Simulation summary

Calculations on Au2CuTiTe4 (space group I-42m) with GGA-PBEsol (remark: without LO-TO splitting) yield a highest zone-center phonon of 271 cm-1.
Calculations on Rh5Ag (space group Cmmm) with SevenNet-0 (machine-learned potential) (remark: without LO-TO splitting) yield a highest zone-center phonon of 196 cm-1.
Calculations on AlGaS2 (space group Cm) with rVV10 (remark: without LO-TO splitting) yield a highest zone-center phonon of 414 cm-1.
With MACE-MPA-0 (machine-learned potential), we obtain for Al4Sb3Se (space group Cmmm) (remark: without LO-TO splitting) a highest zone-center phonon of 255 cm-1.
With MACE-MPA-0 (machine-learned potential), we obtain for CsHgNO3Cl2 (space group P63/mmc) (remark: without LO-TO splitting) a highest zone-center phonon of 1284 cm-1.
With SevenNet-0 (machine-learned potential), we obtain for Zn2CdSnO4 (space group Imm2) (remark: without LO-TO splitting) a highest zone-center phonon of 521 cm-1.
With GGA-PBEsol, we obtain for SrScAg2Ga2 (space group P-3m1) (remark: without LO-TO splitting) a highest zone-center phonon of 211 cm-1.
With SOGGA11, we obtain for Al4P3Bi (space group I-42m) (remark: without LO-TO splitting) a highest zone-center phonon of 429 cm-1.
With MACE-MPA-0 (machine-learned potential), we obtain for Al3B3As4Sb2 (space group P3m1) (remark: without LO-TO splitting) a highest zone-center phonon of 470 cm-1.
With MACE-MPA-0 (machine-learned potential), we obtain for Ta3Nb4Co6 (space group R-3m) (remark: without LO-TO splitting) a highest zone-center phonon of 259 cm-1.
Calculations on Y2PdMn3Al4 (space group P-4m2) with PET-OMat-S (machine-learned potential) (remark: doubtful: it relaxed to a cell whose proportions differ from the given one's by over 8%; without LO-TO splitting) yield a highest zone-center phonon of 340 cm-1.
With MACE-MPA-0 (machine-learned potential), we obtain for BaMgBiTaO6 (space group F-43m) (remark: without LO-TO splitting) a highest zone-center phonon of 786 cm-1.
Calculations on LiSeAsS (space group Cm) with GGA-PBEsol (remark: without LO-TO splitting) yield a highest zone-center phonon of 396 cm-1.
Calculations on SbAl3N4 (space group Cm) with PET-OMat-S (machine-learned potential) (remark: without LO-TO splitting) yield a highest zone-center phonon of 876 cm-1.
Calculations on Y4As3P (space group Pm-3m) with r²SCAN (remark: without LO-TO splitting) yield a highest zone-center phonon of 231 cm-1.
Calculations on In4Al3P6Sb (space group R3m) with PET-OMAD-S (machine-learned potential) (remark: without LO-TO splitting) yield a highest zone-center phonon of 438 cm-1.
With MACE-MPA-0 (machine-learned potential), we obtain for TaNbAgCo3 (space group R3m) (remark: without LO-TO splitting) a highest zone-center phonon of 328 cm-1.
Calculations on La2Pt4GaAl3 (space group P-4m2) with GGA-PBEsol (remark: without LO-TO splitting) yield a highest zone-center phonon of 341 cm-1.
Calculations on Ti2MnFeIr2Al2 (space group P-4m2) with r2SCAN+rVV10 (remark: doubtful; without LO-TO splitting) yield a highest zone-center phonon of 357 cm-1.
Calculations on Au9CuNi2 (space group Cmmm) with EAM (force field) (remark: without LO-TO splitting) yield a highest zone-center phonon of 189 cm-1.
With MACE-MPA-0 (machine-learned potential), we obtain for Ni8AuAgSn2 (space group P3m1) (remark: without LO-TO splitting) a highest zone-center phonon of 209 cm-1.
Calculations on Pd2NiSn4 (space group R-3m) with GGA-PBEsol (remark: without LO-TO splitting) yield a highest zone-center phonon of 243 cm-1.
Calculations on AlW7 (space group P4/mmm) with PET-OMat-S (machine-learned potential) (remark: without LO-TO splitting) yield a highest zone-center phonon of 306 cm-1.
With MACE-MPA-0 (machine-learned potential), we obtain for Y2SO6 (space group I-42m) (remark: without LO-TO splitting) a highest zone-center phonon of 1112 cm-1.
With GGA-PBEsol, we obtain for FePdAs (space group P4/nmm) (remark: without LO-TO splitting) a highest zone-center phonon of 314 cm-1.
Calculations on Ni2GeSi (space group P4/nmm) with GGA-PBEsol (remark: without LO-TO splitting) yield a highest zone-center phonon of 422 cm-1.
With GGA-PBEsol, we obtain for Cs3RbCl4 (space group Im-3m) (remark: without LO-TO splitting) a highest zone-center phonon of 125 cm-1.
With SevenNet-0+D3(BJ) (machine-learned potential), we obtain for MgCdGe2O4 (space group Pmm2) (remark: doubtful: it relaxed to a cell whose proportions differ from the given one's by over 8%; without LO-TO splitting) a highest zone-center phonon of 611 cm-1.
Calculations on BTl3Al3Sb7 (space group R3m) with SevenNet-l3i5 (machine-learned potential) (remark: without LO-TO splitting) yield a highest zone-center phonon of 462 cm-1.
With HSE, we obtain for InGe2 (space group I4/mmm) (remark: doubtful: it relaxed to a cell whose proportions differ from the given one's by over 8%; without LO-TO splitting) a highest zone-center phonon of 122 cm-1.
Calculations on Hf2Mn (space group C2/m) with PET-OMat-S (machine-learned potential) (remark: without LO-TO splitting) yield a highest zone-center phonon of 273 cm-1.
With PET-OMat-S (machine-learned potential), we obtain for TaMnC (space group P-62m) (remark: without LO-TO splitting) a highest zone-center phonon of 515 cm-1.